DFT results

Tl2SBr2Cl4 (I4/mmm) | DFT-PBEsol (remark: doubtful: the cell and its end members may not have kept one structure) | mixing energy relative to Tl2SCl6 and Tl2SBr6 in the Fm-3m structure 1.556 meV atom⁻¹